Computed values

Formula  Space group  Case  Theory  Remark  Result
Br-covered Cu(111) at a coverage of 13.7 Br atoms/nm², starting from the clean surface  -  in-plane supercell area: 0.66 nm2  RPBE//r2SCAN+rVV10  a rebuilt layer, which a real surface needn't reach; r2SCAN+rVV10 missed its lab check on level shifts  electron work function 5.86 eV; work function change relative to the unmodified surface 1.20 eV
free-standing Al2O3(001) (θ parent phase, C2/m, thickness of 6 cation layers)  -  orientation referred to a 11.8 Å × 2.9 Å × 5.6 Å cell, 2×1 periodic cell, after adsorption of 2 NH3 per 34 Å² on each face  LDA on r2SCAN+rVV10 geometries  not checked against measurements  surface energy per unit area (mean of both faces, relative to the crystal and free NH3 at 0 K) 0.15 J m-2; energy above the bulk α polymorph (corundum, R-3c) plus free NH3 at 0 K 155.4 meV per cation; energy of the crystal that it was cut from relative to the bulk α (corundum, R-3c) phase 127.8 meV per cation; ΔE_ads per NH3 vs. the bare slab (exothermic if negative) -2.650 eV
the reaction AlHBr* → AlH* + Br* on Mo(110)  -  -  harmonic transition-state theory on rev-vdW-DF2  this method missed its lab check on barriers; a bond is so stretched that an adsorbate may be little more than its pieces; no saddle, as the path falls straight to the products  log10(k_1/s⁻¹), forward step, T = 200 °C 13.0; log10(k_1/s⁻¹), forward step, T = 300 °C 13.1; log10(k_1/s⁻¹), forward step, T = 400 °C 13.0
amorphous HfO2 with 6.7 OH per nm²  -  C atom (bonded to 2 H and 2 C; one of 4 alike) of intact adsorbed HexSH, coverage 0.84 per nm²  r2SCAN ΔSCF on r2SCAN+rVV10 geometries  its lab check passed, but had no case like this; one small patch, and a learned potential made the glass  C 1s core-electron binding energy (CEBE) from the adsorbate-free substrate's vacuum level on a scale anchored to one measured line 289.21 eV
La7Pd3  P63mc  r2SCAN structure  LAK  -  product of bulk resistivity and electron mean free path for current along a, with constant mean free path 38.4 ×10⁻¹⁶ Ω m²; resistivity–mean free path product for transport along c, constant-λ approximation 22.3 ×10⁻¹⁶ Ω m²; ρλ (constant λ, from direction-averaged σ) 31.0 ×10⁻¹⁶ Ω m²
gas-phase dissociative ionization e⁻ + MoCp → Mo + Cp⁺ + 2 e⁻  -  -  CCSD(T)//ωB97X-D3(BJ)  not checked against measurements  thermodynamic threshold energy at 0 K 10.75 eV
free-standing monolayer GeSe (puckered)  -  -  dielectric-dependent range-separated hybrid r2SCAN  -  calculated band gap 2.65 eV
stepwise complex formation [AlF4(H2O)2]⁻ + F⁻ ⇌ [AlF5(H2O)]²⁻ + H2O in water  -  -  DLPNO-CCSD(T)/CBS//B3LYP-D4 plus ωB97M-V/SMD solvation with no outer waters  the same calculation in ωB97M-V/SMD missed its lab check; the method's mean absolute error on like measurements is 9.5 log units  log₁₀ K_bind (25 °C) 11.0
bare Ir(111)  -  surface Ir atom (bonded to 9 Ir, and to 2 C and Ir of the adsorbate; 0.3 Å above the adsorbate-free surface's top heavy atom) beside intact adsorbed (1,3-cyclohexadiene)(methylcyclopentadienyl)iridium, coverage 0.98 per nm²  r2SCAN+rVV10  partly dissociated, with a bond stretched by over 18%  min. Ir-Ir bond distance 2.69 Å; d_max(Ir–Ir) 2.98 Å; shortest Ir(surface)–C(adsorbate) bond length 2.28 Å; longest Ir–C(ads) bond length 2.34 Å; length of the Ir–Ir bond to the adsorbate 2.84 Å
amorphous SiO2 with 4.1 OH per 100 Å² of surface  -  reaction O-[C4H12NSi]* + HfCp(OMe)3 → O-Hf(C5H5)(OMe)2* + [C4H12NSi]OMe (HfCp(OMe)3 = (cyclopentadienyl)trimethoxohafnium) at a full inhibitor layer of bis(dimethylamino)dimethylsilane (bound by SiMe2(NMe2)2 + H* → SiC4H12N* + C2H7N; 2.1 per nm²), 1.45 nm² supercell, gas pressure 10 Pa  transition-state theory on ωB97M-V//r2SCAN+rVV10  not checked against measurements; an unconfirmed saddle; one patch of a glass that a learned potential made; the separated products may be too high; the slab has a lower form; with estimated vibrations  log10(r_net / s⁻¹) per site at 150 °C, competing reactions neglected -13.9; log10(r_net / s⁻¹) per site at 250 °C, competing reactions neglected -12.4; log10(r_net / s⁻¹) per site at 350 °C, competing reactions neglected -11.4
gas-phase dissociative ionization e⁻ + Se(iPr)Cl → Se(iPr)⁺ + Cl + 2 e⁻  -  -  ωB97M-V//ωB97X-D3(BJ)  not checked against measurements  thermodynamic threshold energy at 0 K 11.24 eV
SiGe  F-43m  recoiling Si atom, bonded to 4 Ge, 144-atom cell at 0 K, kicked along [1 1 0.17], 28° from pointing at a bonded neighbour, on a line that passes 0.5 Å from the Si atom 3.9 Å ahead, one trajectory after a recoil of 22.6 eV  HSE06 on r2SCAN geometries  not checked against measurements  excess potential energy ΔE_pot over the pristine lattice at the trajectory's highest-energy snapshot 18.03 eV